| compound | space group | system | theory | remark | result |
|---|---|---|---|---|---|
| hydroxylated m-HfO2(-111) (2.3 terminal OH nm⁻², 2.3 bridging OH nm⁻²) | - | reaction O-H* + SiH2Me2 → O-SiHMe2* + H2 (first ligand exchange), 1.31 nm² surface cell | transition-state theory on r²SCAN+rVV10 | this method missed its lab check on barriers; a higher saddle may lie on the way; other bonds change too | log10(k/s⁻¹) from the adsorbed state at 300 °C 6.7; log10(k/s⁻¹) from the adsorbed state at 400 °C 7.6 |
| Al2O3 (amorphous) between the (111) faces of two platinum electrodes | - | O atom (bonded to 3 Al at 1.81 to 1.84 Å; 4.4 Å into the amorphous Al2O3 from the electrode's outer plane) in a stack | PBEsol ΔSCF on r²SCAN geometries | atoms' shifts narrowly missed their lab check; one small model of the interface; the oxide's binding energies are probably too high | O 1s XPS peak position in binding energy (EF = 0, calibrated to one measured peak) 531.06 eV |
| hexagonal La2O3 | P-3m1, No. 164 | defect pair of a hafnium-for-lanthanum substitution and an yttrium-for-lanthanum substitution, most stable configuration of each charge state | HSE06 | not checked against measurements | (0/-) defect level above the top of the valence band 4.89 eV; dε(0/-1)/dP, referenced to the VBM 24 meV/GPa; pressure coefficient of the (0/-1) transition level relative to the conduction band, as depth below the CBM -18 meV/GPa |
| Be-doped 4H-SiC (P6₃mc, 3.0×10²¹ cm⁻³, 6.25% of C sites substituted) | - | charge-neutral periodic doping, quasicubic site bonded to 4 silicon atoms, cell fixed to the undoped r2SCAN lattice, dopant site symmetry 3m, no spin-orbit interaction | LAK on r²SCAN geometries | not checked against measurements; another form is close in energy, and other methods may prefer it; the valence band edge is ill-defined | calculated mean energy of the third-lowest minority-spin impurity band in the gap (above the valence band edge) 1.60 eV; calculated bottom of the third-lowest minority-spin impurity band in the gap (above the valence band edge) 0.85 eV; calculated top of the third-lowest minority-spin impurity band in the gap (above the valence band edge) 2.33 eV; filling of the third-lowest minority-spin impurity band in the gap 6.0 %; share on Be of the third-lowest minority-spin impurity band in the gap 30 %; share on Be's neighbors of the third-lowest minority-spin impurity band in the gap 37 % |